Simulation summary

When Zr₄InSiC₂ (P6̄m2) is calculated with SevenNet-0 (machine-learned potential), the K0 is 134 GPa.
When SrLi₂GeS₂Se₂ (C2) is calculated with PET-OMat-S (machine-learned potential), the atomic volume is 23.1 Å³ per atom.